With r²SCAN, we obtain for Mg8IrAu2 in C2/m a minimum Mg–Ir interatomic distance of 2.66 Å and a minimum Mg–Au interatomic distance of 2.75 Å.